Simulation summary

1. Sn3Ni2Cu4Sb3 (space group R32), +3% (11-20) biaxial strain: hybrid DFT (HSE06) (remark: doubtful) energy relative to the unstrained cell 11.24 meV/atom
2. MgB2GeO6 (space group R-3), +4.5% (11-20) biaxial strain: DFT (PBEsol) energy relative to the unstrained cell 31.88 meV/atom, mean in-plane stress, positive in tension 11.74 GPa
3. ordered Sn0.5Si0.5O2 (space group Cmmm), -4.5% (001) biaxial strain: DFT (PBEsol) energy relative to the unstrained cell 59.29 meV/atom, mean in-plane stress, positive in tension -22.28 GPa
4. LiBiS2 (space group R-3m), -1.5% biaxial strain in the (0001) plane: SevenNet-0 (machine-learned potential) energy relative to the unstrained cell 2.690 meV/atom, mean in-plane stress, positive in tension -1.334 GPa
5. AlB2N3 (space group Imm2), +2% biaxial strain in the (010) plane, other dimensions held: DFT (PBEsol) energy relative to the unstrained cell 12.53 meV/atom, mean in-plane stress, positive in tension 13.46 GPa
6. GaAlCdSe3Te (space group P1), +3% (100) biaxial strain: PET-MAD-S 1.6+D3(BJ) (machine-learned potential) energy relative to the unstrained cell 10.22 meV/atom, mean in-plane stress, positive in tension 1.943 GPa
7. K4H2ClBr (space group P2/m), +1.5% (001) biaxial strain: DFT (PBEsol) energy relative to the unstrained cell 0.982 meV/atom, mean in-plane stress, positive in tension 0.371 GPa
8. cesium lead bromide (CsPbBr3) (space group I4/mcm), -0.8% (110) biaxial strain: DFT (PBEsol) energy relative to the unstrained cell 0.806 meV/atom, mean in-plane stress, positive in tension -0.418 GPa
9. CdSnO3 (space group P21/m), -0.75% uniaxial strain along [010]: DFT (r2SCAN) energy relative to the unstrained cell 0.479 meV/atom, uniaxial stress, positive in tension -1.370 GPa
10. L12 Pd3Ti, -1.5% [111] uniaxial strain: MEAM (force field) energy relative to the unstrained cell 2.105 meV/atom, uniaxial stress, positive in tension -3.015 GPa
11. AuAgBr2Cl2 (space group P-1), -3% (001) biaxial strain: r2SCAN+D3(BJ) energy relative to the unstrained cell 3.280 meV/atom, mean in-plane stress, positive in tension -0.724 GPa
12. Sb2S2Se (space group R-3m), -1.5% (0001) biaxial strain: DFT-LDA (remark: doubtful: it relaxed to a cell whose proportions differ from the given one's by over 8%) energy relative to the unstrained cell 3.561 meV/atom, mean in-plane stress, positive in tension -1.623 GPa
13. Y2TeSeF2 (space group C2/m), +1% biaxial strain in the (010) plane, other dimensions held: DFT (PBEsol) energy relative to the unstrained cell 2.206 meV/atom, mean in-plane stress, positive in tension 1.558 GPa
14. WFr2OCl5 (space group I4mm), +3% (001) biaxial strain: HSE12 energy relative to the unstrained cell 2.428 meV/atom, mean in-plane stress, positive in tension 0.326 GPa
15. ZrTi4N4 (space group I4/m), -4.5% (001) biaxial strain: MACE-MPA-0 (machine-learned potential) energy relative to the unstrained cell 81.43 meV/atom, mean in-plane stress, positive in tension -28.54 GPa
16. NaSbSe2 (space group R-3m), -0.75% (11-20) biaxial strain: PET-OMat-S (machine-learned potential) energy relative to the unstrained cell 0.666 meV/atom, mean in-plane stress, positive in tension -0.554 GPa
17. NiMgO2 (space group I41/amd), +2% equibiaxial strain in (001), other strain components zero: rigid-ion Morse (force field) (remark: not the ground state) energy relative to the unstrained cell 9.164 meV/atom, mean in-plane stress, positive in tension 7.357 GPa
18. Pd2LaCaAs2 (space group P-3m1), [11-20] axis strained by +3.6%, remaining dimensions unchanged: PET-OMat-S (machine-learned potential) energy relative to the unstrained cell 12.54 meV/atom, uniaxial stress, positive in tension 4.888 GPa
19. Al4PdNiRu4 (space group Amm2), -1% [001] uniaxial strain: MACE-MPA-0 (machine-learned potential) energy relative to the unstrained cell 0.585 meV/atom, uniaxial stress, positive in tension -1.390 GPa
20. BiSb3S4Te2 (space group Cm), [010] axis strained by +2%, remaining dimensions unchanged: rVV10 energy relative to the unstrained cell 2.967 meV/atom, uniaxial stress, positive in tension 1.633 GPa
21. GaNbO4 (space group C2/m), +1.5% biaxial strain in the (001) plane: DFT (r2SCAN) energy relative to the unstrained cell 5.988 meV/atom, mean in-plane stress, positive in tension 5.048 GPa
22. stannite HgCu2GeS4, [110] axis strained by -2.25%, remaining dimensions unchanged: MACE-MPA-0 (machine-learned potential) energy relative to the unstrained cell 3.628 meV/atom, uniaxial stress, positive in tension -2.555 GPa
23. Rb2SeCl4IBr (space group I4mm), -1.2% (110) biaxial strain: PET-OMat-S (machine-learned potential) energy relative to the unstrained cell 0.519 meV/atom, mean in-plane stress, positive in tension -0.208 GPa
24. Ba3Sc2Cu2O5S2 (space group I4/mmm), -1.5% uniaxial strain along [001]: DFT (r2SCAN) energy relative to the unstrained cell 0.900 meV/atom, uniaxial stress, positive in tension -1.151 GPa
25. HgAg2GeSSe3 (space group Cm), +1% (001) biaxial strain: DFT (r2SCAN) energy relative to the unstrained cell 0.661 meV/atom, mean in-plane stress, positive in tension 0.415 GPa
26. Cd2Mg4TeSe5 (space group P1), +2% [001] uniaxial strain: DFT (PBEsol) energy relative to the unstrained cell 1.454 meV/atom, uniaxial stress, positive in tension 0.853 GPa
27. scandium dioxide (ScO2) (space group C2/m), +3% [100] uniaxial strain: DFT (PBEsol) energy relative to the unstrained cell 7.092 meV/atom, uniaxial stress, positive in tension 7.402 GPa
28. LaPdZnGe2 (space group I-4m2), +2% biaxial strain in the (110) plane, other dimensions held: PET-MAD-S 1.6 (machine-learned potential) energy relative to the unstrained cell 8.632 meV/atom, mean in-plane stress, positive in tension 3.479 GPa
29. ordered Ge0.75Si0.25 (space group Pmma), +3% equibiaxial strain in (010), other strain components zero: Tersoff (force field) energy relative to the unstrained cell 23.21 meV/atom, mean in-plane stress, positive in tension 5.284 GPa
30. AlB3P4 (space group Cm), +1.6% (010) biaxial strain: DFT (PBEsol) energy relative to the unstrained cell 7.237 meV/atom, mean in-plane stress, positive in tension 5.248 GPa
31. α-cristobalite germanium dioxide (space group P41212), -1.5% (100) biaxial strain: MACE-MPA-0 (machine-learned potential) energy relative to the unstrained cell 1.094 meV/atom, mean in-plane stress, positive in tension -0.746 GPa
32. wurtzite boron phosphide (space group P63mc), [11-20] axis strained by +1.6%, remaining dimensions unchanged: DFT (r2SCAN) energy relative to the unstrained cell 3.756 meV/atom, uniaxial stress, positive in tension 6.566 GPa